DFT results

Crystal; Case; Functional; Remark; NQCC C_Q for ¹⁷O [MHz]
a-Ga-Zn-O (cation ratio Ga:Zn = 1:2); "O atom (bonded to 1 Ga and 3 Zn; 3.59 Å from the defect) at an O vacancy holding two H (charge +2; as one H on metal and a hydroxyl; the missing O was bonded to 1 Ga and 3 Zn; nearest metals Ga at 1.9 Å, Zn at 1.9 Å, Zn at 2.1 Å, Zn at 2.8 Å and Zn at 3.3 Å)"; LAK on r2SCAN geometries; "such values missed their lab check; a learned potential made the glass"; -2.01
a-Ga-Zn-O (cation ratio Ga:Zn = 1:1); "O atom (bonded to 2 Ga and 1 Zn; 3.27 Å from the defect) at an O vacancy holding one H (charge +1; as H on metal; the missing O was bonded to 1 Ga and 3 Zn; nearest metals Zn at 1.7 Å, Zn at 1.8 Å, Zn at 2.6 Å, Ga at 3.2 Å and Ga at 3.2 Å)"; HSE06 on r2SCAN geometries; "such values missed their lab check; a learned potential made the glass; includes a lasting rearrangement of the glass"; 5.93